Computed values

ωB97M-V//ωB97X-D3(BJ) run on gaseous PH2(OiPr), name: isopropoxyphosphine finished: P 3p share of the orbital emptied by vertical ionization = 62 %, P 3s share of the orbital emptied by vertical ionization = 15 %, H 1s share of the orbital emptied by vertical ionization = 11 %, O 2p share of the orbital emptied by vertical ionization = 6 %, C 2p share of the orbital emptied by vertical ionization = 4 %, root-mean-square radius of the orbital emptied by vertical ionization = 1.6 Å